Simulation summary

ωB97X-D3(BJ) gives the gas-phase protolysis Si(CH3)4 + CH3SH → Si(CH3)3(SCH3) + CH4 a molar activation entropy from infinitely separated reactants along the singlet reaction path at 1 bar and 298 K of -156.3 J/(mol K) and a change in zero-point energy on going from the free reactants to the singlet transition state of 1.8 kJ/mol. ωB97X-D3(BJ) predicts that the gas-phase ligand exchange MoOCl3 + Zn(C2H5)2 → MoO(C2H5)Cl2 + Zn(C2H5)Cl has an activation entropy at 298 K and 1 bar relative to the separated reactants on the doublet surface of -193.9 J/(mol K) and a ZPE correction to the doublet barrier height measured from the isolated reactants of 3.0 kJ/mol. ωB97X-D3(BJ) gives the gas-phase protolysis TiCpCl2F + HF → TiCpClF2 + HCl a molar activation entropy from infinitely separated reactants along the singlet reaction path at 1 bar and 298 K of -150.8 J/(mol K) and a change in zero-point energy on going from the free reactants to the singlet transition state of -2.8 kJ/mol. ωB97X-D3(BJ) gives the gas-phase abstraction RuH2(PF3)4 + CH3 → RuH(PF3)4 + CH4 an activation entropy at 298 K and 1 bar relative to the separated reactants on the doublet surface of -125.8 J/(mol K) and a ZPE correction to the doublet barrier height measured from the isolated reactants of 3.4 kJ/mol. ωB97X-D3(BJ) predicts that the gas-phase reaction GeH4 + HBr → GeH3Br + H2 has a molar activation entropy from infinitely separated reactants along the singlet reaction path at 1 bar and 298 K of -112.0 J/(mol K) and a change in zero-point energy on going from the free reactants to the singlet transition state of 4.4 kJ/mol. ωB97X-D3(BJ) predicts that the gas-phase oxidative addition Ru(PF3)4 + CH4 → RuH(CH3)(PF3)4 has a molar activation entropy from infinitely separated reactants along the singlet reaction path at 1 bar and 298 K of -145.5 J/(mol K) and a change in zero-point energy on going from the free reactants to the singlet transition state of -1.9 kJ/mol. ωB97X-D3(BJ) gives the gas-phase reaction Al(CH3)2F + HF → Al(CH3)F2 + CH4 a molar activation entropy from infinitely separated reactants along the singlet reaction path at 1 bar and 298 K of -146.2 J/(mol K) and a change in zero-point energy on going from the free reactants to the singlet transition state of 3.9 kJ/mol. ωB97X-D3(BJ) gives the gas-phase ligand exchange Ti(CH3CH(CH3)O)4 + SiH2Cl2 → Ti(CH3CH(CH3)O)3Cl + SiH2ClOCH(CH3)2 a molar activation entropy from infinitely separated reactants along the singlet reaction path at 1 bar and 298 K of -209.8 J/(mol K) and a change in zero-point energy on going from the free reactants to the singlet transition state of 8.1 kJ/mol. ωB97X-D3(BJ) gives the gas-phase reaction RhF6 + CH3CH2OH → Rh(CH3CH2O)F5 + HF an activation entropy at 298 K and 1 bar from separated reactants, quartet path of -118.1 J/(mol K) and a ΔZPE‡ (quartet path, from separated reactants) of -10.2 kJ/mol. ωB97X-D3(BJ) predicts that the gas-phase ligand exchange Rh(Me-amd)(CO)2 + Zn(C2H5)2 → Rh(C2H5)(CO)2 + Zn(Me-amd)(C2H5) (Me-amd: N,N'-dimethylacetamidinate) has a molar activation entropy from infinitely separated reactants along the singlet reaction path at 1 bar and 298 K of -204.1 J/(mol K) and a change in zero-point energy on going from the free reactants to the singlet transition state of 2.5 kJ/mol. ωB97X-D3(BJ) gives IrF6 + (CH3)2NNH2 → Ir(CH3N(CH3)NH)F5 + HF (protonolysis, gas phase) an activation entropy at 298 K and 1 bar from separated reactants, quartet path of -131.4 J/(mol K) and a ΔZPE‡ (quartet path, from separated reactants) of -5.4 kJ/mol. ωB97X-D3(BJ) predicts that the gas-phase protolysis Ta(CH3O)3(NH2)2 + NH3 → Ta(CH3O)2(NH2)3 + CH3OH has a molar activation entropy from infinitely separated reactants along the singlet reaction path at 1 bar and 298 K of -159.8 J/(mol K) and a change in zero-point energy on going from the free reactants to the singlet transition state of -2.3 kJ/mol. ωB97X-D3(BJ) gives the gas-phase abstraction MoH2Cp2 + F → MoHCp2 + HF an activation entropy at 298 K and 1 bar relative to the separated reactants on the doublet surface of -115.1 J/(mol K) and a ZPE correction to the doublet barrier height measured from the isolated reactants of -0.1 kJ/mol. ωB97X-D3(BJ) gives the gas-phase abstraction by OH from the copper aminoalkoxide Cu(dmap)2, yielding Cu(CH3N(CH3)CH2C(CH3)O)(dmap) and H2O (dmap: 1-dimethylamino-2-propoxide) (remark: spin-contaminated) a molar activation entropy from infinitely separated reactants along the singlet reaction path at 1 bar and 298 K of -155.7 J/(mol K) and a change in zero-point energy on going from the free reactants to the singlet transition state of 2.3 kJ/mol. ωB97X-D3(BJ) gives the gas-phase protolysis SiHCl2CH3 + HCl → SiHCl3 + CH4 a molar activation entropy from infinitely separated reactants along the singlet reaction path at 1 bar and 298 K of -147.9 J/(mol K) and a change in zero-point energy on going from the free reactants to the singlet transition state of 3.4 kJ/mol. ωB97X-D3(BJ) predicts that the gas-phase protolysis MoH2Cp2 + CH3CH(CH3)OH → MoH(CH3CH(CH3)O)Cp2 + H2 has a molar activation entropy from infinitely separated reactants along the singlet reaction path at 1 bar and 298 K of -167.5 J/(mol K) and a change in zero-point energy on going from the free reactants to the singlet transition state of -12.8 kJ/mol.